r2SCAN+U predicts that a neutral O vacancy in CaNiO2 (R-3m) has a net moment change per monovacancy (ΔM$_{vac}$) of 0.00 μ_B.

PBEsol predicts that V$_6$GeSi (Pm-3) has a shear modulus G of 61 GPa and an elastic modulus (E) of 167 GPa.

r2SCAN+rVV10 gives K$_3$SbTe$_3$ (P2$_1$3) a formation enthalpy of -0.93 eV per atom.

HSE06 gives Ca$_3$Al$_2$P$_4$ (C2/c) a calculated direct gap E$_g$^dir of 1.92 eV.

band alignment in G0W0 (on r2SCAN's bands) gives an Al$_2$Te$_4$O$_{11}$(10-2) slab (P2$_1$/c) a G₀W₀ ionisation potential (IP) of 6.93 eV and a G0W0 electron affinity of the most stable surface of 2.16 eV.

r2SCAN gives Nb2BeSi (P21/m) a volume per atom of 14.3 Å3/atom.

r2SCANh gives Ag16ScGa7Al8S32 (I-4) a volumetric mass density of 4.22 g/cm3 and an energy relative to competing phases of 12 meV/atom.

r2SCAN+U gives neutral Va$_{\mathrm{V}}$ in Al$_2$VO$_4$ (Imma) (V-rich) an energy of formation of 0.69 eV.

r2SCAN gives a Ca$_{24}$ZrTi$_3$O$_{32}$(210) slab (Pm-3m) a surface energy of 1.21 J/m^2.

r2SCAN predicts that Sc$_8$MgTi$_9$B$_{36}$ (R-3m) has a formation enthalpy of -0.96 eV per atom.

r2SCAN predicts that NiAgIn$_4$ (P4/nbm) has a volume per atom of 20.3 Å3/atom.

r2SCAN predicts that a TaBeGa(31-1) slab (C2/m) has a WF of 4.57 eV.

r2SCAN gives the (301) surface of Cu2PS4 (I-42m) a surface energy of 0.31 J/m^2.

HSE06 gives RbC$_3$O$_3$ (C2/m) a calculated direct gap E$_g$^dir of 1.42 eV and a calculated band gap in the presence of spin-orbit coupling of 1.42 eV.

DFT (r2SCAN) gives trirutile Cr$_2$TeO$_6$ (start: r²SCAN) a starting DFT (r2SCAN) gap for G0W0 of 1.73 eV.

r2SCAN+rVV10 predicts that AuSn$_5$Se$_4$ (I4/m) has a volume per atom of 25.3 Å3/atom.